DFT results

otherwise hydrogen-terminated silicon (001)-(2×1) with one phosphorus atom in the nearest equivalent top site not bonded to the reaction site, reaction Si2H6(g) → SiH3* + SiH3* (dissociative adsorption) at the two atoms of one dimer (bare Si and bare Si), no H on P, 2.36 nm² cell; RPBE//r2SCAN+rVV10 (remark: not checked against measurements); ΔE$_{ads}$ before reaction (negative if bound) 0.10 eV; reaction energy with the separated reactants as the zero of energy, to the product -1.92 eV